Simulation summary

1. LaAlO3 in non-crystalline form, reaction Al-O + HF → Al-F + H-O of one molecule with one Al-O bond, at one 1.76 Å bond picked for a low transition state, with the attacked Al bonded to 4 O, and the leaving O to 1 Al and 3 La at angles of 84°, 123° and 131° to the bond, before the molecule comes: r²SCAN+rVV10 (remark: a learned potential made the glass) Bader charge of the attacked Al 2.47 e, Bader charge of the leaving O -1.55 e